HSE06 hybrid DFT gives Na3HgF6 in R3 (at 4 GPa) (remark: doubtful: the average over energy may be far from the value at the Fermi level itself, and can even change the other way) a density of states within about 0.2 eV of the Fermi level of 0.904 states/eV per atom.